1. thallium tantalum sulfide (Tl3TaS4) (space group I-43m): SOGGA11 formation energy -0.71 eV per atom
2. potassium bismuth titanium oxide (KBiTi2O6) (space group P4mm): r²SCAN+D3(BJ)-ATM formation energy -2.69 eV per atom
3. Cd5SnS4Se2 (space group P-3m1): r²SCAN+rVV10 formation energy -0.70 eV per atom
4. zirconium monosilicide (ZrSi) (space group Fm-3m): optPBE-vdW formation energy -0.69 eV per atom; vs lab value: ZrSi (FeB type, Pnma): formation enthalpy = -37 kcal/mol (298 K)
5. gallium aluminum oxide (GaAlO3) (space group Pmn21): HSE formation energy -2.45 eV per atom
6. La-Cu-Ga compound LaCuGa (space group C2/m): DFT-LDA (remark: doubtful: it includes the strain energy of another functional's geometry) formation energy -0.41 eV per atom
7. Cu3VS2Te2 (space group Cmm2): GGA-PBEsol formation energy -0.42 eV per atom
8. MgBeGe2As4 (space group I-4): TM (remark: doubtful: it includes the strain energy of another functional's geometry) formation energy -0.16 eV per atom
9. As4SeS3Br4 (space group Cm): rVV10 formation energy -0.46 eV per atom
10. In4Al4P3As5 (space group Cm): MACE-MPA-0 (machine-learned potential) formation energy -0.37 eV per atom
11. Hf3WN4 (space group Cmmm): HSE formation energy -1.29 eV per atom
12. rubidium barium bismuth antimonide (Rb2Ba2BiSb) (space group P-4m2): PET-MAD-S 1.6 (machine-learned potential) formation energy -0.91 eV per atom
13. NaLi2YSb2 (space group P-3m1): HSE formation energy -0.92 eV per atom
14. La2PdPtIn2Ga4 (space group C222): r²SCAN formation energy -0.75 eV per atom
15. MgYNO (space group P4/mmm): r²SCAN formation energy -2.35 eV per atom
16. SrS3 (space group Aea2): PET-OMat-S+D3(BJ) (machine-learned potential) formation energy -1.21 eV per atom
17. scandium nickel rhodium silicide (ScNiRhSi2) (space group I-4m2): r²SCAN-L formation energy -0.82 eV per atom
18. aluminum monotelluride (AlTe) (space group P63/mmc): DFT-LDA formation energy -0.22 eV per atom
19. Ca-Zn-Ga-Al compound CaZn2GaAl (space group I-4m2): HSE formation energy -0.30 eV per atom
20. beryllium zinc selenide (BeZnSe2) (space group R-3m): SevenNet-l3i5 (machine-learned potential) formation energy -0.33 eV per atom
21. In4NPSb2 (space group I-4): SG4 formation energy 0.06 eV per atom
22. InGa3AsSb3 (space group R3m): OFR2 (remark: doubtful: it includes the strain energy of another functional's geometry) formation energy -0.18 eV per atom
23. Zr4S2Se5Te (space group P3m1): rVV10 formation energy -1.35 eV per atom
24. Sc-Pd-Ag compound Sc2PdAg (space group Fm-3m): DFT-LDA formation energy -0.61 eV per atom